First-principles data

We ran rev-vdW-DF2 on r²SCAN+rVV10 geometries on Re adatom on a free-standing graphene monolayer with one missing C atom (remark: the same calculation in r2SCAN+rVV10 missed its lab check) and found that its energy at the most stable site relative to an adatom on the pristine sheet is -8.27 eV and its transition-state energy for passing through the sheet, relative to an adatom on the pristine sheet is -4.45 eV.
We ran rev-vdW-DF2 on r²SCAN+rVV10 geometries on one Re atom on free-standing monolayer 1H-WS2 with one S vacancy in the upper face (remark: the same calculation in r2SCAN+rVV10 missed its lab check) and found that its energy at the most stable site relative to an adatom on the pristine sheet is -3.17 eV and its transition-state energy for passing through the sheet, relative to an adatom on the pristine sheet is 1.05 eV.
When Re single atom on a free-standing 1H-MoS2 monolayer with a single O-for-S substitution in the top S layer is calculated with RPBE on r²SCAN+rVV10 geometries (remark: the same calculation in r2SCAN+rVV10 missed its lab check), the energy at the most stable site relative to an adatom on the pristine sheet is -1.53 eV and the transition-state energy for passing through the sheet, relative to an adatom on the pristine sheet is 1.74 eV.
We ran HSE06+rVV10 on r²SCAN+rVV10 geometries on single Re adatom on a free-standing h-BN monolayer containing a divacancy (remark: the same calculation in r2SCAN+rVV10 missed its lab check) and found that its energy at the most stable site relative to an adatom on the pristine sheet is -8.41 eV and its transition-state energy for passing through the sheet, relative to an adatom on the pristine sheet is -7.66 eV.
When one Re atom on free-standing monolayer 1H-TaS2 with one Ta vacancy is calculated with r²SCAN+rVV10 on rev-vdW-DF2 geometries (remark: this method missed its lab check; noisy, as this method makes the sheet falsely magnetic), the energy at the most stable site relative to an adatom on the pristine sheet is -7.28 eV.